Calculated properties

Ga2 Sr3 [C2/c]; r2SCAN; density of states at the Fermi level: 0.65 per eV per atom
Ca1 Pt3 Sn2 [P6/mmm]; r2SCAN; density of states at the Fermi level: 0.61 per eV per atom
Pt6 Rh1 Ta2 [C2/m]; r2SCAN; density of states at the Fermi level: 0.47 per eV per atom
Ga4 La2 Mg1 Zn3 [P$\bar{4}$m2]; r2SCAN; density of states at the Fermi level: 0.31 per eV per atom
Ga1 La3 O1 [P4/mmm]; r2SCAN; density of states at the Fermi level: 0.92 per eV per atom
Ga2 La4 Zn1 [R$\bar{3}$m]; r2SCAN; density of states at the Fermi level: 0.92 per eV per atom
CaYIrO6 [P-31c]; r2SCAN; density of states at the Fermi level: 0.38 per eV per atom
Cr3 K3 Se8 Ta1 [R$\bar{3}$m]; r2SCAN+rVV10; density of states at the Fermi level: 0.16 per eV per atom